Calculated properties

[DFT (LDA)] GeBi₃SbTe₇ (P3m1), biaxial ε∥ = -3%, (0001) plane (remark: doubtful: the gap is so narrow that the bands may be inverted): electron band mass = 0.15 mₑ
[LDA (VWN)] boron nitride (Fmm2), +2.4% uniaxial strain parallel to [100]: electron band mass = 0.48 mₑ
[DFT (PBEsol)] SnSi7C8 (Pm), +1.5% shear strain between [010] and [100]: electron band mass = 0.35 mₑ
[DFT (PBEsol)] ZnRb₃Cl₅ (I4/mcm): electron band mass = 0.42 mₑ